| crystal | space group | method | remark | result |
|---|---|---|---|---|
| monoclinic NbSnS₄ | P2/m | r2SCAN+D3(BJ) | doubtful: the cell and its end members may not have kept one structure | enthalpy of mixing ΔH_mix from the P-3m1 end members SnS₂ and NbS₂ 70.64 meV/atom |
| orthorhombic Ti₂MoAl₅ | Pmmm | PET-OMAD-S (machine-learned potential) | without LO-TO splitting | highest optical phonon frequency at Γ 366 1/cm |
| rhombohedral Be₆ZnS₂Se₅ | R3m | r2SCAN meta-GGA | without LO-TO splitting | highest optical phonon frequency at Γ 624 1/cm |
| tetragonal Ca₂Sn₂SiP | P4mm | mBEEF | - | ΔH_f -0.45 eV atom⁻¹ |